Simulation summary

Q: What does r²SCAN+U give for pyroxene MnCaGe₂O₆ (calculated at 300 K)?
A: The cubic anharmonicity of the forces at classical thermal amplitudes as a percentage of the harmonic term is 16, the percentage contribution of four-phonon processes to the scattering of heat-carrying phonons is 9 and the Wigner coherence term as a percentage of total κL is 12.

Q: What does r²SCAN give for Al₃Y₂Si₂ (C2/m)?
A: The ħω_p is 4.3 eV, the Fermi-surface rms of the electron group velocity is 0.71 ×10⁶ m/s, the spin-summed density of states at the Fermi energy is 0.27 per eV per atom, the λe-ph is 0.27, the λtr is 0.26 and the phonon energy at 50% of the integrated transport EPC strength λtr is 24 meV.

Task: estimate the r²SCAN result for NpCu₂Tl₂S₄ (C2/m).
Answer: rms displacement of Tl along the a axis at 298 K 0.174 Å, rms displacement of Tl along the b axis at 298 K 0.169 Å, 298 K rms displacement ⟨u_c²⟩^(1/2) of thallium atoms 0.168 Å, rms displacement of Cu along the a axis at 298 K 0.108 Å, rms displacement of Cu along the b axis at 298 K 0.121 Å and 298 K rms displacement ⟨u_c²⟩^(1/2) of copper atoms 0.149 Å

Task: estimate the HSE result for SiP (R3̄m).
Answer: ε_inf 8.50, index of refraction 2.92, birefringence 0.507, below-gap reflectance 0.239 and αel 6.98 Å³ per formula unit

Q: What does r²SCAN+SOC give for Al₅C₃N (P6₃/mmc)?
A: The intrinsic thermopower at 900 K with a scattering rate proportional to the density of states is -1018 μV/K.

Q: What does r²SCAN give for ordered Ba₀.₅Sr₀.₅AgSeF (P4mm)?
A: The root-mean-square displacement of Ag along one axis at 0 K is 0.051 Å, the root-mean-square displacement of Ba along one axis at 0 K is 0.038 Å, the root-mean-square displacement of Sr along one axis at 0 K is 0.044 Å, the root-mean-square displacement of Se along one axis at 0 K is 0.045 Å and the root-mean-square displacement of F along one axis at 0 K is 0.065 Å.

Task: estimate the r²SCAN+U result for α-CrPO4-type SrCo₂FeP₃O₁₂ (calculated at 600 K).
Answer: 50% quantile of the κL-weighted phonon frequency distribution 59 cm-1 and 90% quantile of the κL-weighted phonon frequency distribution 310 cm-1

Q: What does r²SCAN+U give for CrNaCs₂F₆ (R3̄m)?
A: The 298 K rms displacement ⟨u_c²⟩^(1/2) of cesium atoms is 0.132 Å, the 298 K rms displacement ⟨u_⊥c²⟩^(1/2) of cesium atoms is 0.120 Å, the 298 K rms displacement ⟨u_c²⟩^(1/2) of sodium atoms is 0.107 Å, the 298 K rms displacement ⟨u_⊥c²⟩^(1/2) of sodium atoms is 0.116 Å, the 298 K rms displacement ⟨u_c²⟩^(1/2) of chromium atoms is 0.090 Å and the 298 K rms displacement ⟨u_⊥c²⟩^(1/2) of chromium atoms is 0.092 Å.